Simulation summary

With PBE+D3(BJ), we obtain for LaTe<sub>3</sub> (space group No. 63) (+2% strain along [010], no Poisson relaxation) a mean distance to the nearest neighbour of 3.165 Å, a shortest distance from Te to its first shell of neighbours of 3.094 Å and a longest distance from Te to its first shell of neighbours of 3.409 Å.